Compound; Case; Theory; Remark; Result
amorphous indium gallium oxide with an atomic In:Ga ratio of 1:1; "O atom (neighbours In at 2.08 Å (which has 5 O), In at 2.10 Å (6 O), In at 2.13 Å (5 O); 2.38 Å from the defect) at an O vacancy (charge +2; the missing O was bonded to 3 In and 1 Ga; nearest metals In at 2.1 Å, Ga at 2.2 Å, In at 2.3 Å, In at 2.6 Å and Ga at 3.4 Å), broadened by 1 eV, energy scale aligned to the experimental peak of ZnO"; LAK with a full core hole on r2SCAN geometries; "such values missed their lab check; a learned potential made the glass"; "onset of the O K-edge absorption (where the cross-section reaches 0.25 Mb) 531.12 eV; centroid of the O K-edge absorption (over 528 to 548 eV) 538.79 eV; peak energy of the O K-edge absorption (1st of 3 peaks) 532.6 eV; peak energy of the O K-edge absorption (2nd of 3 peaks) 539.7 eV; peak energy of the O K-edge absorption (3rd of 3 peaks) 546.1 eV"
amorphous indium zinc oxide with an atomic In:Zn ratio of 1:2; O atom (neighbours Zn at 1.88 Å (which has 4 O), In at 2.10 Å (5 O), In at 2.13 Å (5 O)), quenched, defect-free, sample ID 4, 1 eV broadening applied, energy calibrant: measured ZnO peak; LAK with a full core hole on r2SCAN geometries; "such values missed their lab check; a learned potential made the glass"; "onset of the O K-edge absorption (where the cross-section reaches 0.25 Mb) 531.61 eV; centroid of the O K-edge absorption (over 528 to 548 eV) 538.18 eV; peak energy of the O K-edge absorption (1st of 2 peaks) 533.3 eV; peak energy of the O K-edge absorption (2nd of 2 peaks) 539.0 eV"
amorphous InGaZnO4 (cooled at 3 K/ps); O atom (neighbours Ga at 1.85 Å (which has 4 O), Ga at 1.88 Å (4 O), Ga at 1.89 Å (4 O)), defect-free, quenched sample 5, 1 eV broadening, energy scale calibrated to ZnO's measured peak; r2SCAN with half a core hole; "such values missed their lab check; a learned potential made the glass"; "onset of the O K-edge absorption (where the cross-section reaches 0.25 Mb) 533.28 eV; centroid of the O K-edge absorption (over 528 to 548 eV) 539.39 eV; peak energy of the O K-edge absorption (the only peak) 539.0 eV"
amorphous In-Zn oxide (In:Zn = 2:1); O atom (neighbours In at 2.07 Å (which has 5 O), In at 2.13 Å (6 O), In at 2.17 Å (5 O), In at 2.25 Å (5 O)), defect-free, quenched sample 6, 1 eV broadening, energy scale calibrated to ZnO's measured peak; r2SCAN with half a core hole; "such values missed their lab check; a learned potential made the glass"; "onset of the O K-edge absorption (where the cross-section reaches 0.25 Mb) 531.46 eV; centroid of the O K-edge absorption (over 528 to 548 eV) 538.77 eV; peak energy of the O K-edge absorption (1st of 4 peaks) 533.1 eV; peak energy of the O K-edge absorption (2nd of 4 peaks) 537.7 eV; peak energy of the O K-edge absorption (3rd of 4 peaks) 540.4 eV; peak energy of the O K-edge absorption (4th of 4 peaks) 543.9 eV"
amorphous In-Zn oxide (In:Zn = 1:5); O atom (neighbours Zn at 1.97 Å (which has 4 O), In at 2.07 Å (5 O), Zn at 2.08 Å (5 O)), defect-free, quenched sample 6, 1 eV broadening, energy scale calibrated to ZnO's measured peak; r2SCAN with a full core hole; "such values missed their lab check; a learned potential made the glass"; "onset of the O K-edge absorption (where the cross-section reaches 0.25 Mb) 531.17 eV; centroid of the O K-edge absorption (over 528 to 548 eV) 538.07 eV; peak energy of the O K-edge absorption (1st of 3 peaks) 533.6 eV; peak energy of the O K-edge absorption (2nd of 3 peaks) 538.0 eV; peak energy of the O K-edge absorption (3rd of 3 peaks) 546.4 eV"
amorphous gallium zinc oxide with an atomic Ga:Zn ratio of 5:1; "O atom (of a hydroxyl; neighbours Ga at 1.82 Å (which has 4 O), Ga at 1.97 Å (6 O); H at 0.979 Å; 0.98 Å from the defect) at interstitial H (charge +1; as a hydroxyl; nearest metals Ga at 2.3 Å, Ga at 2.4 Å, Ga at 2.5 Å, Ga at 2.5 Å and Ga at 3.1 Å), broadened by 1 eV, energy scale aligned to the experimental peak of ZnO"; r2SCAN with a full core hole; "such values missed their lab check; a learned potential made the glass"; "onset of the O K-edge absorption (where the cross-section reaches 0.25 Mb) 534.14 eV; centroid of the O K-edge absorption (over 528 to 548 eV) 540.13 eV; peak energy of the O K-edge absorption (1st of 3 peaks) 537.5 eV; peak energy of the O K-edge absorption (2nd of 3 peaks) 543.1 eV; peak energy of the O K-edge absorption (3rd of 3 peaks) 547.2 eV"
amorphous indium zinc oxide with an atomic In:Zn ratio of 5:1; O atom (neighbours In at 2.09 Å (which has 6 O), In at 2.09 Å (6 O), In at 2.13 Å (6 O)), quenched, defect-free, sample ID 1, 1 eV broadening applied, energy calibrant: measured ZnO peak; LAK with a full core hole on r2SCAN geometries; "such values missed their lab check; a learned potential made the glass"; "onset of the O K-edge absorption (where the cross-section reaches 0.25 Mb) 531.27 eV; centroid of the O K-edge absorption (over 528 to 548 eV) 537.96 eV; peak energy of the O K-edge absorption (1st of 2 peaks) 533.1 eV; peak energy of the O K-edge absorption (2nd of 2 peaks) 537.4 eV"
amorphous-phase In2O3; "O atom (of a hydroxyl; neighbours In at 2.23 Å (which has 5 O), In at 2.31 Å (5 O), In at 2.38 Å (5 O); H at 0.980 Å; 0.98 Å from the defect) at interstitial H (charge +1; as a hydroxyl; nearest metals In at 2.6 Å, In at 2.7 Å, In at 2.8 Å, In at 2.9 Å and In at 2.9 Å), broadened by 1 eV, energy scale aligned to the experimental peak of ZnO"; LAK with a full core hole on r2SCAN geometries; "such values missed their lab check; a learned potential made the glass"; "onset of the O K-edge absorption (where the cross-section reaches 0.25 Mb) 533.23 eV; centroid of the O K-edge absorption (over 528 to 548 eV) 539.19 eV; peak energy of the O K-edge absorption (1st of 2 peaks) 536.7 eV; peak energy of the O K-edge absorption (2nd of 2 peaks) 539.0 eV"
amorphous In-Ga-Zn-O (In:Ga:Zn = 5:1:6); "O atom (of a hydroxyl; neighbours Zn at 2.01 Å (which has 4 O), In at 2.21 Å (6 O), In at 2.22 Å (6 O); H at 0.984 Å; 0.98 Å from the defect) at interstitial H (charge +1; as a hydroxyl; nearest metals Zn at 2.4 Å, Ga at 2.5 Å, In at 2.7 Å, In at 2.7 Å and In at 3.0 Å), broadened by 1 eV, energy scale aligned to the experimental peak of ZnO"; LAK with a full core hole on r2SCAN geometries; "such values missed their lab check; a learned potential made the glass; includes a lasting rearrangement of the glass"; "onset of the O K-edge absorption (where the cross-section reaches 0.25 Mb) 533.98 eV; centroid of the O K-edge absorption (over 528 to 548 eV) 539.38 eV; peak energy of the O K-edge absorption (the only peak) 539.1 eV"
amorphous gallium zinc oxide with an atomic Ga:Zn ratio of 1:2; O atom (neighbours Zn at 1.91 Å (which has 4 O), Zn at 1.96 Å (5 O), Zn at 1.99 Å (5 O), Zn at 2.00 Å (5 O)), quenched, defect-free, sample ID 3, 1 eV broadening applied, energy calibrant: measured ZnO peak; LAK with a full core hole on r2SCAN geometries; "such values missed their lab check; a learned potential made the glass"; "onset of the O K-edge absorption (where the cross-section reaches 0.25 Mb) 532.16 eV; centroid of the O K-edge absorption (over 528 to 548 eV) 538.91 eV; peak energy of the O K-edge absorption (1st of 3 peaks) 535.0 eV; peak energy of the O K-edge absorption (2nd of 3 peaks) 544.3 eV; peak energy of the O K-edge absorption (3rd of 3 peaks) 546.7 eV"
amorphous indium gallium oxide with an atomic In:Ga ratio of 1:2; "O atom (of a hydroxyl; neighbours Ga at 1.91 Å (which has 4 O), In at 2.29 Å (6 O), In at 2.33 Å (6 O); H at 0.991 Å; 0.99 Å from the defect) at interstitial H (charge +1; as a hydroxyl; nearest metals Ga at 2.4 Å, Ga at 2.5 Å, In at 2.5 Å, Ga at 2.6 Å and In at 2.8 Å), broadened by 1 eV, energy scale aligned to the experimental peak of ZnO"; r2SCAN with a full core hole; "such values missed their lab check; a learned potential made the glass"; "onset of the O K-edge absorption (where the cross-section reaches 0.25 Mb) 533.93 eV; centroid of the O K-edge absorption (over 528 to 548 eV) 539.75 eV; peak energy of the O K-edge absorption (1st of 3 peaks) 535.5 eV; peak energy of the O K-edge absorption (2nd of 3 peaks) 537.2 eV; peak energy of the O K-edge absorption (3rd of 3 peaks) 539.2 eV"
amorphous In-Ga-Zn-O (In:Ga:Zn = 2:3:1); "O atom (neighbours Ga at 1.76 Å (which has 3 O), In at 2.06 Å (6 O), Zn at 2.17 Å (5 O); 3.11 Å from the defect) at an O vacancy (charge +2; the missing O was bonded to 2 In and 2 Ga; nearest metals Ga at 2.4 Å, In at 2.5 Å, Ga at 2.6 Å, In at 2.9 Å and In at 3.6 Å), broadened by 1 eV, energy scale aligned to the experimental peak of ZnO"; r2SCAN with a full core hole; "such values missed their lab check; a learned potential made the glass"; "onset of the O K-edge absorption (where the cross-section reaches 0.25 Mb) 530.45 eV; centroid of the O K-edge absorption (over 528 to 548 eV) 538.60 eV; peak energy of the O K-edge absorption (1st of 5 peaks) 530.9 eV; peak energy of the O K-edge absorption (2nd of 5 peaks) 534.2 eV; peak energy of the O K-edge absorption (3rd of 5 peaks) 535.8 eV; peak energy of the O K-edge absorption (4th of 5 peaks) 537.8 eV"
amorphous indium gallium oxide with an atomic In:Ga ratio of 1:5; O atom (neighbours Ga at 1.81 Å (which has 4 O), Ga at 1.82 Å (4 O)), quenched, defect-free, sample ID 8, 1 eV broadening applied, energy calibrant: measured ZnO peak; LAK with a full core hole on r2SCAN geometries; "such values missed their lab check; a learned potential made the glass"; "onset of the O K-edge absorption (where the cross-section reaches 0.25 Mb) 531.57 eV; centroid of the O K-edge absorption (over 528 to 548 eV) 538.85 eV; peak energy of the O K-edge absorption (1st of 5 peaks) 534.1 eV; peak energy of the O K-edge absorption (2nd of 5 peaks) 536.3 eV; peak energy of the O K-edge absorption (3rd of 5 peaks) 538.2 eV; peak energy of the O K-edge absorption (4th of 5 peaks) 541.4 eV"
amorphous-phase Ga2O3; O atom (neighbours Ga at 1.87 Å (which has 5 O), Ga at 1.90 Å (4 O), Ga at 1.93 Å (5 O)), quenched, defect-free, sample ID 8, 1 eV broadening applied, energy calibrant: measured ZnO peak; LAK with a full core hole on r2SCAN geometries; "such values missed their lab check; a learned potential made the glass"; "onset of the O K-edge absorption (where the cross-section reaches 0.25 Mb) 532.65 eV; centroid of the O K-edge absorption (over 528 to 548 eV) 538.88 eV; peak energy of the O K-edge absorption (1st of 3 peaks) 534.5 eV; peak energy of the O K-edge absorption (2nd of 3 peaks) 540.7 eV; peak energy of the O K-edge absorption (3rd of 3 peaks) 542.9 eV"
amorphous Ga-Zn oxide (Ga:Zn = 1:1); O atom (neighbours Ga at 1.86 Å (which has 4 O), Ga at 1.86 Å (4 O), Ga at 1.89 Å (4 O)), defect-free, quenched sample 1, 1 eV broadening, energy scale calibrated to ZnO's measured peak; r2SCAN with half a core hole; "such values missed their lab check; a learned potential made the glass"; "onset of the O K-edge absorption (where the cross-section reaches 0.25 Mb) 533.46 eV; centroid of the O K-edge absorption (over 528 to 548 eV) 539.54 eV; peak energy of the O K-edge absorption (1st of 2 peaks) 538.6 eV; peak energy of the O K-edge absorption (2nd of 2 peaks) 543.9 eV"
amorphous In-Ga-Zn-O (In:Ga:Zn = 3:2:1); "O atom (neighbours Ga at 1.84 Å (which has 4 O), Zn at 2.14 Å (6 O), In at 2.27 Å (5 O), In at 2.31 Å (6 O); 3.29 Å from the defect) at an O vacancy (charge +2; the missing O was bonded to 2 In, 1 Ga and 1 Zn; nearest metals Zn at 2.5 Å, In at 2.8 Å, Ga at 2.8 Å, In at 3.3 Å and In at 3.5 Å), broadened by 1 eV, energy scale aligned to the experimental peak of ZnO"; r2SCAN with half a core hole; "such values missed their lab check; a learned potential made the glass; includes a lasting rearrangement of the glass"; "onset of the O K-edge absorption (where the cross-section reaches 0.25 Mb) 531.44 eV; centroid of the O K-edge absorption (over 528 to 548 eV) 538.82 eV; peak energy of the O K-edge absorption (1st of 3 peaks) 533.0 eV; peak energy of the O K-edge absorption (2nd of 3 peaks) 535.6 eV; peak energy of the O K-edge absorption (3rd of 3 peaks) 540.3 eV"